Compound & Symmetry & Case & experimental value & Method & Remark & Result \\
\hline
pyrite-type PtP$_2$ & Pa$\bar{3}$ & nonmagnetic calculation & - & r2SCAN & - & shear modulus 133 GPa; Young's modulus 324 GPa \\
Sn$_3$As$_2$Te & P$\bar{3}$m1 & - & - & isotropic Eliashberg theory in PBEsol & - & superconducting temperature by isotropic Eliashberg theory 3.8 K \\
CsSnBi & Imm2 & (100) surface & - & r2SCAN & - & surface energy 0.17 J/m2 \\
FeO & Ama2 & - & FeO (wuestite, Fm-3m): formation enthalpy = -272.04 kJ/mol (298.15 K) & r2SCAN+U & - & energy of formation -1.28 eV/atom \\
Mg$_{11}$Zn(NO$_3$)$_2$(OH)$_{14}$F$_8$ & P1 & - & - & r2SCAN+rVV10 & - & volume 9.5 Å³/atom \\
HgInPSe & R3m & (01$\bar{1}$5) surface & - & r2SCAN+rVV10 & may be polar & surface energy 0.70 J/m2 \\
CsVW$_2$N$_6$ & I4$_1$/a & temperature: 300 & - & r2SCAN & - & lattice thermal conductivity in its best direction at 300 K by the Boltzmann equation in r2SCAN 0.80 W/(m K); mean lattice thermal conductivity with one isotope of each element at 300 K by the Boltzmann equation in r2SCAN 0.68 W/(m K); share of the heat-carrying phonons' scattering that is by four-phonon collisions at 300 K by the Boltzmann equation in r2SCAN 35.5 %; free path beyond which half of the heat is carried at 300 K by the Boltzmann equation in r2SCAN 0.9 nm; lattice thermal conductivity along a at 300 K by the Boltzmann equation in r2SCAN 0.63 W/(m K); lattice thermal conductivity along b at 300 K by the Boltzmann equation in r2SCAN 0.63 W/(m K) \\
AlIr$_2$O$_6$ & P4$_2$/mnm & - & - & r2SCAN & - & density 9.33 g/cm³; cohesive energy 5.45 eV/atom; states at Fermi level 0.351 per eV per atom \\
Zr$_2$AlN MAX phase & - & compare: mixture & - & BEEF-vdW & - & formation energy in BEEF-vdW -1.056 eV per atom; spread of the formation energy over BEEF-vdW's ensemble 0.131 eV per atom; spread of the energy above the mixture of its competing phases 32 meV per atom; share of the ensemble in which it lies below the mixture of its competing phases 11 % \\
Cu3Ga2VO6 & C2/m & - & - & r2SCAN+U & - & highest vibration at Γ, without the longitudinal shift 710 cm⁻¹; share of the strongest infrared line in the strength of all 30 %; strength of the strongest infrared line 2064 km/mol per formula unit; strength per volume of all the infrared lines 50.72 km/mol per Å³ \\
Na$_2$BaO & P4/nmm & - & - & r2SCAN & - & resistivity at 300 K of a square wire 8 nm wide in r2SCAN 19.3 μΩ cm \\
SbOF & P2$_1$/c & - & - & r2SCAN+D4 & - & energy of formation -1.93 eV/atom \\
Ti$_4$CN$_2$ & Cmmm & (201) surface & - & r2SCAN & - & surface energy 1.82 J/m2 \\
Li$_3$Cu$_2$Zn$_4$ & P$\bar{3}$m1 & - & - & r2SCAN & - & density 5.81 g/cm³; energy above competing phases 3 meV/atom; cohesive energy 2.22 eV/atom; states at Fermi level 0.27 per eV per atom \\
AgZnAuI$_4$ & I$\bar{4}$ & (101) surface, terminated at a different atomic plane & - & r2SCAN & - & surface energy 0.11 J/m2 \\
MnB4 & Immm & - & - & r2SCAN & - & net moment 0.00 μB/atom \\